Calculated properties

## gas-phase reaction B(NEt2)3 + H2S → B(NEt2)2(SH) + HNEt2
r2SCAN-D4//PBE0-D3(BJ) results
remark: not checked against measurements; the barrier from the reactants' complex may be much higher
activation enthalpy at 298 K (one step, from separated reactants): 67.6 kJ/mol

## β-phase Si₃N₄(0001) with 6.0 NH₂ and 6.0 NH per nm² and 4.0 HF per nm² adsorbed on it, 1.50 nm² supercell
r2SCAN+rVV10 results
shift of the vacuum level from the unmodified surface (against the potential deep in the slab): 0.69 eV

## MoOCl4 adsorbed on Mo(110) precovered with 10.7 Si per nm², 1.12 nm² cell
RPBE//rev-vdW-DF2 results
remark: the same calculation in rev-vdW-DF2 missed its lab check on clean surfaces; the surface itself rearranges; an adsorbed state may be short-lived; it may split as it lands; a ligand has nearly left the adsorbed molecule
adsorption energy (negative if bound): -1.32 eV
change in adsorption energy from the clean surface (positive if weaker): 2.57 eV

## GaAs (gallium arsenide), germanium-for-gallium substitution, q = +1, n_def = 1 × 10²⁰ cm⁻³, no scattering by free carriers
HSE06 (partly with r2SCAN force constants) + T-matrix and Boltzmann transport results
remark: the same calculation in r2SCAN missed its lab check on dopants that give free carriers
lattice thermal conductivity at 300 K (with only the defect's mass change): 46.1 W/(m K)

## a-In-Zn-O (cation ratio In:Zn = 1:2), O atom (bonded to 1 In and 3 Zn; 3.27 Å from the defect) at an O vacancy (charge 0; the missing O was bonded to 2 In and 2 Zn; nearest metals Zn at 1.7 Å, In at 1.8 Å, In at 2.1 Å, Zn at 2.9 Å and Zn at 3.5 Å)
DFT (r2SCAN) results
remark: such values missed their lab check; a learned potential made the glass; it may ionize in a larger cell
quadrupole coupling C_Q of ¹⁷O: 2.34 MHz
field-gradient asymmetry η: 0.11

## polar orthorhombic Hf₀.₅Zr₀.₅O₂ (space group 29) with cation-site Y at 6.25% and compensating O vacancies on 1.56% of the O sublattice, (001) epitaxial film, biaxial strain of -3%, alloy modelled by one Hf₁₅Zr₁₅Y₂O₆₃ SQS, spatially uniform switching by oxygen transit through the metal planes, via Pbcm
DFT-PBEsol results
remark: not checked against measurements
switching barrier: 113.6 meV per formula unit
energy of the reversed state relative to the start, with the dopants left in place: 2.2 meV per formula unit
spontaneous polarization (half the charge switched along c): 65.8 μC/cm²

## low-density amorphous InGaZnO₄ (5.53 g/cm³), O atom (neighbours In at 2.07 Å (which has 4 O), Zn at 2.21 Å (5 O), In at 2.27 Å (5 O), In at 2.30 Å (4 O); 2.76 Å from the defect) at an O vacancy (charge +1; the missing O was bonded to 1 In, 1 Ga and 1 Zn; nearest metals In at 2.3 Å, Zn at 2.3 Å, Ga at 2.6 Å, Zn at 3.2 Å and Zn at 3.4 Å)
HSE06 on r2SCAN geometries results
remark: a learned potential made the glass; it may ionize in a larger cell
net s spin on the atom (in its PAW sphere): 0.012 electrons
net p spin on the atom (in its PAW sphere): 0.065 electrons

## IrCl(CO)₂(a) → Ir(CO)₂(a) + Cl(a) on the Ir(111) facet
harmonic transition-state theory on optB88-vdW//rev-vdW-DF2 results
remark: the same calculation in rev-vdW-DF2 missed its lab check on barriers
log10 of the forward rate constant in s⁻¹ (200 °C): 10.2
log10 of the forward rate constant in s⁻¹ (300 °C): 10.7
log10 of the forward rate constant in s⁻¹ (400 °C): 11.2
log10 of the backward rate constant in s⁻¹ (300 °C, per site at unit coverages): 11.3

## amorphous form of Ga₂O₃, O atom (bonded to 3 Ga; 2.79 Å from the defect) (the higher in shift of 2 such) at interstitial H (charge -1; as H on metal; nearest metals Ga at 1.5 Å, Ga at 2.3 Å, Ga at 3.0 Å, Ga at 3.4 Å and Ga at 3.5 Å)
DFT (r2SCAN) results
remark: not checked against measurements; a learned potential made the glass; usually not the lowest form at this charge; includes a lasting rearrangement of the glass; without the cell's charged background, about 0.2 eV higher per unit of positive charge; with the core hole its sign may differ
initial-state O 1s binding-energy shift (relative to its element's mean in the defect-free film): 0.29 eV
initial-state O 1s binding-energy shift (relative to the same atom without the defect): -0.07 eV

## wurtzite ZnO with 8.33% of the anions replaced by Se, σ = 0, Zn₄₈O₄₄Se₄ supercell, monodomain
hybrid DFT (HSE06) results
remark: not checked against measurements
piezoelectric constant e33: 1.11 C/m²
piezoelectric constant e31: -0.49 C/m²
piezoelectric constant e15: -0.40 C/m²
piezoelectric constant e31,f of a clamped film: -0.99 C/m²

## bare Pd(110) surface, recoil ejection of Pd from the surface, kick along the outward normal to the Pd atom, which has 7 Pd-Pd bonds to the surface and is outermost, 0.86 nm² cell at 0 K
r2SCAN molecular dynamics results
remark: this method missed its lab check on differences between elements' cohesive energies; r2SCAN probably overstates the slab's magnetism; from the kinematics of one elastic head-on hit from behind, so not a sputtering threshold
minimum He ion energy to give the threshold recoil: 35.0 eV
minimum Ne ion energy to give the threshold recoil: 9.11 eV
minimum Ar ion energy to give the threshold recoil: 6.15 eV
minimum Kr ion energy to give the threshold recoil: 4.96 eV
minimum Xe ion energy to give the threshold recoil: 4.94 eV
minimum electron energy to give the threshold recoil: 198 keV

## zinc blende Al0.67Sc0.33N with Ga on 16.7% of the cation sites, stress-free, one quasi-random Al24Sc16Ga8N48 cell
r2SCAN+rVV10 results
mean Bader charge of Al: 2.48 e
mean Bader charge of Sc: 1.87 e
mean Bader charge of Ga: 1.60 e
mean Bader charge of N: -2.13 e